Simulation summary

| Crystal | Space group | Method | Remark | Mixing enthalpy with respect to P-3m1 Ni3Cu2Ga and P-3m1 Ni3Cu2Al [meV/atom] |
|---|---|---|---|---|
| ordered Ni3Cu2Al0.5Ga0.5 | C2/m | SevenNet-l3i5 (machine-learned potential) | doubtful: the cell and its end members may not have kept one structure | -0.109 |